Calculated properties

compound	space group	theory	remark	energy of mixing from SnGeSe2 and SnGeTe2 in the Pmn21 structure [meV/atom]
Sn2Ge2TeSe3	Pm, No. 6	PET-MAD-S 1.6 (machine-learned potential)	doubtful: it includes the strain energy of another functional's geometry	0.718